Compound & Space group & Case & Functional & Remark & Result \\
\hline
La4IrIn12 & #229 & - & r²SCAN & - & shear modulus 42 GPa; Young's modulus 103 GPa \\
WCo6Ge & Fm-3m & (110) surface & r²SCAN & - & surface energy 2.4 J/m² \\
Rb8WMo8Sb6TeO48 & #1 & - & HSEsol & - & calculated band gap with spin-orbit coupling 2.45 eV; density 4.99 g/cm³ \\
AgGePH3Br3 & #160 & - & HSE06 & - & energy of formation -0.4 eV per atom \\
Mo3Pd3C & C2/m & - & revTPSS & - & energy of formation -0.1 eV per atom \\
rock-salt LiI & - & - & r2SCAN+rVV10 & - & electrons' distance to the next band at their edge 0.92 eV; holes' least distance to the next band, among the states near their edge 0.00 eV; hole mass in the lightest direction 1.04 mₑ; hole mass in the heaviest direction 1.04 mₑ; distance from the holes' edge to the other spin's 0.00 eV; holes' distance to the next band at their edge 0.20 eV \\
Si3SbAs2 & #12 & (2 0 -1) face & r2SCAN+D4 & - & ionization potential 5.2 eV \\
BaCa7N4 & #11 & - & LDA & - & energy of formation -0.9 eV per atom \\
Ca7Cu8NiO16 & #38 & - & r2SCAN+U & - & bulk modulus 122 GPa \\
In2SiTe & #122 & - & HSE06+D3 & - & calculated band gap 1.3 eV \\
Cu2CdGe3S8 & #5 & (1 1 1) face & r²SCAN & may be polar & surface energy 0.4 J/m² \\
LiLa5Si4ON10 & P1 & - & r²SCAN & - & density 5.60 g/cm³; energy above competing phases -18 meV/atom; cohesive energy 6.02 eV/atom \\
Y3AuO6 & #12 & - & HSE06 & - & calculated band gap 3.5 eV \\
calcium ferrite-type CaAl2O4 & #62 & substitutional nitrogen impurity at the oxygen site (N_O) & the study of a defect (r2SCAN, against HSE06's band edges) & - & defect's formation energy in mid-gap, under the growth that favours it 1.35 eV \\
Zn4Fe2O7 & P2/m & - & r2SCAN+U & - & bulk modulus 58 GPa \\
La8Sc3Al4HfO24 & #83 & (1 0 0) face & r²SCAN & - & surface energy 1.4 J/m² \\
Mn2GeTe4 & Pnma & neutral Ge vacancy & r2SCAN+rVV10 & - & change of the net moment by a vacancy 0.19 μB \\
CuZnAl & #216 & (3 1 1) face & r²SCAN & - & surface energy 1.1 J/m² \\
SnB3O6 & #205 & - & r²SCAN & - & calculated least direct gap 4.10 eV \\
LaMgSiO4F & #15 & - & r2SCAN+rVV10 & - & shear modulus 57.4 GPa; Young's modulus 150 GPa \\
Bi12Se19 & C2/m & (110) surface & r2SCAN+rVV10 & perhaps lowered by a distortion & surface energy 0.4 J/m² \\
Pu4Tc7Ge6 & Im-3m & - & PBEsol & - & net moment 0.8 μB per atom \\
Li6MgO4 & #63 & - & r²SCAN & - & net moment 0.0 μB per atom \\
WAs2O7 & #5 & - & r2SCAN+U & - & calculated least direct gap 2.95 eV \\